[HSE06] orthorhombic intermetallic Hf₃Pt [Cmcm, No. 63]: density of states within about 0.2 eV of the Fermi level = 0.721 states/eV per atom
[PBEsol+SOC] cubic intermetallic ZrMn₂ [Fd3̄m, No. 227]: density of states within about 0.2 eV of the Fermi level = 1.144 states/eV per atom, largest spin moment on one atom = 0.961 μB, largest orbital moment on one atom, in size = 0.009 μB